Calculated properties

* Rb2Na2MgZn3As4 (space group Fmm2): hybrid DFT (HSE06) calculated E_gap 0.88 eV
* MgZnGeSiP4 (space group I-4): SevenNet-l3i5 (machine-learned potential) mean atomic volume 21.0 Å³ per atom
* SrMgGa4 (space group P-6m2): r2SCAN+SOC mean atomic volume 21.1 Å³ per atom
* TlIn4I4Br (space group Immm): DFT (r2SCAN) highest Γ-point phonon frequency of the simulation cell 86.55 cm-1, mixing energy relative to TlIn4I5 and TlIn4Br5 in the Immm structure 2.917 meV atom⁻¹
* Hg2Cd3S5 (space group R3m): Stillinger-Weber (force field) mean atomic volume 25.0 Å³ per atom
* Al2Si2O7 (space group C2/m): DFT-PBEsol ΔEf -2.90 eV atom⁻¹ [observed: Al2Si2O7 (phase not stated): formation enthalpy -767.5 kcal/mol (298 K)]
* CdSnS2 (space group R-3m): DFT (LDA) (remark: doubtful: the gap is so narrow that the bands may be crossed or inverted) calculated smallest direct gap 0.323 eV
* Mo2VRh (space group P4/mmm): PET-OMat-S (machine-learned potential) second-order elastic constant C44 75.59 GPa, νH 0.385, aggregate compressional wave velocity VP 5.660 km/s, transverse acoustic velocity vT in polycrystalline form 2.451 km/s, Debye temperature (elastic) 336.1 K
* ErSF (space group P4/nmm): DFT (r2SCAN) (remark: not the ground state) ΔEf -3.08 eV atom⁻¹
* KB3S5 (space group P1), -2.4% uniaxial strain along [010]: DFT-PBEsol E_strained − E_unstrained 4.927 meV atom⁻¹, uniaxial stress σ (positive in tension) -3.269 GPa
* CsMg4As3 (space group P4/mmm): MS0 mean atomic volume 27.3 Å³ per atom
* HfPtS4 (space group P-3m1): r2SCAN+D3(BJ) mean atomic volume 20.6 Å³ per atom